Simulation summary

When a (11-20)-oriented hexagonal LuSi2 surface (10.2 Å thick layer) is calculated with PET-OMat-S (machine-learned potential), the surface energy is 0.7 J/m2.

When the (111) face of strontiofluorite (SrF2) (10.1 Å thick layer) is calculated with PBEsol (remark: doubtful: it includes the strain energy of another functional's geometry), the surface energy is 0.4 J/m2. Experiment gives it a surface energy of 0.356 J/m² (single crystal, (111) face, cleavage).

When a (110)-oriented tetragonal Mo2Cr surface [I4/mmm, no. 139] (8.7 Å thick layer) is calculated with PBEsol (remark: doubtful), the surface energy is 3.2 J/m2.

When a (101)-oriented tetragonal TlSe surface [I4/mcm, no. 140] (10.3 Å thick layer) is calculated with PET-OMAD-S (machine-learned potential) (remark: doubtful: the cells may differ in a second way, such as a distortion that only some of them made, so their differences needn't come from the stated change), the surface energy is 0.3 J/m2.

When the (010) face of mohite (Cu2SnS3) (11.4 Å thick layer) is calculated with SCAN (remark: doubtful: it includes the strain energy of another functional's geometry), the surface energy is 0.5 J/m2.

When a (110)-oriented tetragonal NbRuCoAl surface [P4mm, no. 99] (6.5 Å thick layer) is calculated with PBEsol, the surface energy is 2.1 J/m2.

When a (110)-oriented tetragonal NaLaS2 surface [I41/amd, no. 141] (8.1 Å thick layer) is calculated with LDA (remark: doubtful: it includes the strain energy of another functional's geometry), the surface energy is 0.9 J/m2.

We ran PET-OMAD-S (machine-learned potential) on the (110) surface of Ti2Nb5 [C2/m] (13.5 Å film) and found that its surface energy is 2.1 J/m2.

When a (010)-oriented monoclinic GaAl surface [Cm, no. 8] (7.4 Å thick layer) is calculated with MACE-MPA-0 (machine-learned potential), the surface energy is 0.7 J/m2.

We ran MACE-MPA-0 (machine-learned potential) on a (100)-oriented T′-Nd2CuO4 surface [I4/mmm, no. 139] (3.9 Å thick layer) and found that its surface energy is 0.9 J/m2.

When a (010)-oriented orthorhombic TaNbAsP surface [Imm2, no. 44] (5.1 Å thick layer) is calculated with PBEsol, the surface energy is 2.8 J/m2.

We ran PBEsol on a (001)-oriented monoclinic Al2Cu surface [P2/m, no. 10] (13.1 Å thick layer) and found that its surface energy is 1.1 J/m2.

When the (11-20) surface of Mg3ZnO4 [P3m1] (6.4 Å film) is calculated with rigid-ion Morse (force field), the surface energy is 1.2 J/m2.

When a (001)-oriented face-centered cubic Co surface (8.8 Å thick layer) is calculated with PBE, the surface energy is 2.5 J/m2. In experiments on Co (Fm-3m), the mean surface energy is 1.95 J/m² (solid at melting point).

We ran LDA on the (11-20) surface of NaNbSeS [P-6m2] (8.5 Å film) and found that its surface energy is 1.4 J/m2.

When the (010) surface of Ta3CN2 [Amm2] (9.2 Å film) is calculated with LDA (remark: doubtful: it includes the strain energy of another functional's geometry), the surface energy is 3.8 J/m2.

We ran PET-OMat-S (machine-learned potential) on a (001)-oriented NaCl-type LiBr surface (8.3 Å thick layer) and found that its surface energy is 0.1 J/m2.

We ran PBE on a (10-11)-oriented rhombohedral Rb2O surface [R-3m, no. 166] (18.2 Å thick layer) and found that its surface energy is 0.2 J/m2.

When a (100)-oriented orthorhombic In2AlAs2Sb surface [Imm2, no. 44] (8.7 Å thick layer) is calculated with RPBE (remark: doubtful: it includes the strain energy of another functional's geometry), the surface energy is 0.3 J/m2.

When the (001) surface of rock-salt NaF [Fm-3m] (11.6 Å film) is calculated with revPBE+D3(BJ), the surface energy is 0.6 J/m2.

We ran PET-OMat-S (machine-learned potential) on the (110) surface of rock-salt BaS [Fm-3m] (6.8 Å film) and found that its surface energy is 0.7 J/m2.

We ran LDA on a (0001)-oriented Bi-I surface (7.7 Å thick layer) and found that its surface energy is 0.3 J/m2. Measurements on Bi (phase not stated) find a mean surface energy of 0.5 J/m² (513 K).

When a (11-20)-oriented rhombohedral Ti2Pt2GeSi surface [R3m, no. 160] (4.2 Å thick layer) is calculated with AM05 (remark: doubtful: it includes the strain energy of another functional's geometry), the surface energy is 2.1 J/m2.

When a (001)-oriented orthorhombic MgCuAl2 surface [Cmcm, no. 63] (10.6 Å thick layer) is calculated with PET-OMat-S (machine-learned potential), the surface energy is 1.4 J/m2.

When a (110)-oriented Ag surface (4.2 Å thick layer) is calculated with LDA, the surface energy is 1.4 J/m2. When Ag (Fm-3m) is measured, the mean surface energy is 1.14 J/m² (crystal-vapour).

We ran r2SCAN on a (10-11)-oriented rhombohedral AgAl surface [R-3m, no. 166] (10.2 Å thick layer) (remark: doubtful: it includes the strain energy of another functional's geometry) and found that its surface energy is 0.9 J/m2.

When the (001) surface of FeB-type TiSi [Pnma] (5.0 Å film) is calculated with RPBE (remark: doubtful: it includes the strain energy of another functional's geometry), the surface energy is 2.2 J/m2.

We ran PBEsol+D3(BJ) on a (100)-oriented orthorhombic SnSiO4 surface [Pmn21, no. 31] (8.9 Å thick layer) (remark: doubtful: it includes the strain energy of another functional's geometry) and found that its surface energy is 1.8 J/m2.

We ran PBE on a (010)-oriented hexagonal Ti2SiGe surface [P-6m2, no. 187] (3.5 Å thick layer) (remark: doubtful: it includes the strain energy of another functional's geometry) and found that its surface energy is 1.5 J/m2.

When a (100)-oriented tetragonal InBi surface [P4/nmm, no. 129] (4.9 Å thick layer) is calculated with PET-OMAD-S (machine-learned potential), the surface energy is 0.4 J/m2.

When the (0001) surface of trigonal Te [P3121] (8.0 Å film) is calculated with LDA, the surface energy is 0.8 J/m2.

We ran vdW-DF on the (001) surface of PdSi [Pmmn] (15.0 Å film) (remark: doubtful: it includes the strain energy of another functional's geometry) and found that its surface energy is 0.9 J/m2.